CaSi2 [I41/amd], on the lattice of EuSi2 by revPBE -> DOS within ~0.2 eV of E_F 0.272 states/eV per atom